Calculations on MgNb2Si2 (P4/mbm) (wavelength: 633, thickness: 10) with PBEsol, for the best-conducting or the mean polarisation (remark: above a zero of ε1 at 1.20 eV that is too damped to count) yield a ħω_p of the lowest plasmon (most conductive polarisation or polarisation average) of 18.71 eV.
With r²SCAN, for the best-conducting or the mean polarisation, we obtain for MgGeAs (Cmcm) a ħω_p of the lowest plasmon (most conductive polarisation or polarisation average) of 1.97 eV.
With r²SCAN, for the best-conducting or the mean polarisation, we obtain for Li6Co7Al16 (Fm-3m) (remark: above a zero of ε1 at 1.89 eV that is too damped to count) a ħω_p of the lowest plasmon (most conductive polarisation or polarisation average) of 16.45 eV.
Calculations on HgGe3Te4 (Pm-3m) with r²SCAN+rVV10, for the best-conducting or the mean polarisation (remark: above a zero of ε1 at 0.24 eV that is too damped to count) yield a ħω_p of the lowest plasmon (most conductive polarisation or polarisation average) of 6.19 eV.
Calculations on Pd2SnPo (P-6m2) with r²SCAN, for the best-conducting or the mean polarisation yield a ħω_p of the lowest plasmon (most conductive polarisation or polarisation average) of 13.75 eV.
With r²SCAN, for the best-conducting or the mean polarisation, we obtain for LiCuTi2O3 (P4/mmm) (wavelength: 633, thickness: 10) (remark: above a zero of ε1 at 1.88 eV that is too damped to count) a ħω_p of the lowest plasmon (most conductive polarisation or polarisation average) of 3.08 eV.
With r²SCAN, for the best-conducting or the mean polarisation, we obtain for Ba3Nb10O20 (P2/m) (remark: above a zero of ε1 at 1.02 eV that is too damped to count) a ħω_p of the lowest plasmon (most conductive polarisation or polarisation average) of 13.18 eV.
With r²SCAN, for the best-conducting or the mean polarisation, we obtain for MnP-type PdSi a ħω_p of the lowest plasmon (most conductive polarisation or polarisation average) of 19.68 eV.
Calculations on Lu2MgPd3 (P4/mmm) (wavelength: 633, thickness: 10) with PBEsol, for the best-conducting or the mean polarisation yield a ħω_p of the lowest plasmon (most conductive polarisation or polarisation average) of 10.10 eV.
With r²SCAN, for the best-conducting or the mean polarisation, we obtain for SrNiSi2 (Cmcm) (remark: above a zero of ε1 at 2.02 eV that is too damped to count) a ħω_p of the lowest plasmon (most conductive polarisation or polarisation average) of 14.72 eV.
With PBEsol, for the best-conducting or the mean polarisation, we obtain for NbSi (Cmcm) (wavelength: 1550, thickness: 10) a ħω_p of the lowest plasmon (most conductive polarisation or polarisation average) of 19.71 eV.
Calculations on Nb2CAs MAX phase (P63/mmc) with r²SCAN, for the best-conducting or the mean polarisation (remark: above a zero of ε1 at 0.74 eV that is too damped to count) yield a ħω_p of the lowest plasmon (most conductive polarisation or polarisation average) of 21.44 eV.
Calculations on MgHgCd (Amm2) with r²SCAN, for the best-conducting or the mean polarisation yield a ħω_p of the lowest plasmon (most conductive polarisation or polarisation average) of 8.55 eV.
With r²SCAN, for the best-conducting or the mean polarisation, we obtain for Y2SnSe (R-3m) a ħω_p of the lowest plasmon (most conductive polarisation or polarisation average) of 14.93 eV.
With PBEsol, for the best-conducting or the mean polarisation, we obtain for LiZnGe (P4/nmm) (wavelength: 633, thickness: 10) a ħω_p of the lowest plasmon (most conductive polarisation or polarisation average) of 2.14 eV.
With r²SCAN, for the best-conducting or the mean polarisation, we obtain for Mg5Ga3Sn (Amm2) a ħω_p of the lowest plasmon (most conductive polarisation or polarisation average) of 13.04 eV.
Calculations on BaIn2 (Imma) with r²SCAN, for the best-conducting or the mean polarisation yield a ħω_p of the lowest plasmon (most conductive polarisation or polarisation average) of 10.32 eV.
Calculations on ordered Mg1.5Cd1.5Ag6Al (R-3m) with r²SCAN, for the best-conducting or the mean polarisation yield a ħω_p of the lowest plasmon (most conductive polarisation or polarisation average) of 7.46 eV.
With r²SCAN+rVV10, for the best-conducting or the mean polarisation, we obtain for MgRhH2 (P4/mmm) (wavelength: 633, thickness: 10) a ħω_p of the lowest plasmon (most conductive polarisation or polarisation average) of 20.41 eV.
Calculations on MgPdZn (P4/nmm) (wavelength: 800, thickness: 10) with PBEsol, for the best-conducting or the mean polarisation (remark: above a zero of ε1 at 7.27 eV that is too damped to count) yield a ħω_p of the lowest plasmon (most conductive polarisation or polarisation average) of 10.73 eV.
Calculations on HgMo6S8 (R-3) with r²SCAN, for the best-conducting or the mean polarisation (remark: above a zero of ε1 at 0.70 eV that is too damped to count) yield a ħω_p of the lowest plasmon (most conductive polarisation or polarisation average) of 22.09 eV.
With r²SCAN+rVV10, for the best-conducting or the mean polarisation, we obtain for CsCu4S3 (P4/mmm) a ħω_p of the lowest plasmon (most conductive polarisation or polarisation average) of 0.92 eV.
With r²SCAN+rVV10, for the best-conducting or the mean polarisation, we obtain for Ba3In9BiTe2 (I4/mmm) a ħω_p of the lowest plasmon (most conductive polarisation or polarisation average) of 10.60 eV.
With r²SCAN+rVV10, for the best-conducting or the mean polarisation, we obtain for Zr3Al2C4 (R-3m) a ħω_p of the lowest plasmon (most conductive polarisation or polarisation average) of 20.40 eV.
With r²SCAN, for the best-conducting or the mean polarisation, we obtain for L12 TiCo3 (Pm-3m) (wavelength: 633, thickness: 10) a ħω_p of the lowest plasmon (most conductive polarisation or polarisation average) of 13.46 eV.
With r²SCAN+rVV10, for the best-conducting or the mean polarisation, we obtain for BaIr2P2 (I4/mmm) (remark: above a zero of ε1 at 0.97 eV that is too damped to count) a ħω_p of the lowest plasmon (most conductive polarisation or polarisation average) of 17.04 eV.
Calculations on LiCu2Al (Fm-3m) with r²SCAN, for the best-conducting or the mean polarisation yield a ħω_p of the lowest plasmon (most conductive polarisation or polarisation average) of 13.59 eV.
With r²SCAN, for the best-conducting or the mean polarisation, we obtain for Na2Nb3O6 (P-62m) a ħω_p of the lowest plasmon (most conductive polarisation or polarisation average) of 0.96 eV.
With r²SCAN+rVV10, for the best-conducting or the mean polarisation, we obtain for TiTa2S6 (P-31m) a ħω_p of the lowest plasmon (most conductive polarisation or polarisation average) of 21.60 eV.
With PBEsol, for the best-conducting or the mean polarisation, we obtain for Ba2BiPtO6 (Fm-3m) (wavelength: 633, thickness: 200) a ħω_p of the lowest plasmon (most conductive polarisation or polarisation average) of 1.01 eV.
Calculations on NbNi2Ir (Pmmn) (wavelength: 633, thickness: 10) with r²SCAN, for the best-conducting or the mean polarisation yield a ħω_p of the lowest plasmon (most conductive polarisation or polarisation average) of 15.08 eV.
Calculations on KCaBe4As4 (Cmmm) with r²SCAN, for the best-conducting or the mean polarisation yield a ħω_p of the lowest plasmon (most conductive polarisation or polarisation average) of 1.75 eV.